Simulation summary

## orthorhombic Dy2AsSe (No. 59)
r2SCAN+rVV10 results
bulk modulus: 88 GPa

## carlfriesite (CaTe3O8)
r2SCAN results
bulk modulus: 65 GPa

## rhombohedral InSnBr3 (No. 161)
r2SCAN+rVV10 results
bulk modulus: 11 GPa

## tetragonal Tm3Sb (No. 86)
r2SCAN results
bulk modulus: 64 GPa

## Ba5Ir2 (C2/c)
r2SCAN results
bulk modulus: 21 GPa

## orthorhombic Nb5Al (No. 65)
r2SCAN+rVV10 results
bulk modulus: 170 GPa

## triclinic Li4CrO5 (No. 2)
r2SCAN results
bulk modulus: 74 GPa

## HfNb5C6 (C2/m)
PBEsol results
bulk modulus: 309 GPa